According to r2SCAN, the (100) face of Ta2CN (No. 123) (terminated by half a layer of TaC, with TaN beneath) has a surface energy of 1.94 J m⁻². According to r2SCAN, a neutral La vacancy in LaCu4GeP2 (P4/nmm) (La-rich) has a formation energy of 3.56 eV. At the r2SCAN with HSE06 band edges level, the silver vacancy in AlHg2AgS4 (No. 121) (at the allowed chemical potentials that minimize its formation energy) (remark: further charges may be stable) shows an energy of formation for net charge +1 with the electron chemical potential at the VBM of 0.54 eV and an energy of formation for net charge -1 with the electron chemical potential at the VBM of 1.24 eV. At the r2SCAN+rVV10 with HSE06 band edges level, a chromium-for-zinc substitution in ZnSr2P2 (No. 36) (at the allowed chemical potentials that minimize its formation energy) shows an energy of formation for net charge +3 with the electron chemical potential at the VBM of 0.47 eV, an energy of formation for net charge +2 with the electron chemical potential at the VBM of 0.01 eV, an energy of formation for net charge +1 with the electron chemical potential at the VBM of 0.09 eV, an energy of formation for net charge 0 with the electron chemical potential at the VBM of 0.47 eV and an energy of formation for net charge -1 with the electron chemical potential at the VBM of 1.22 eV.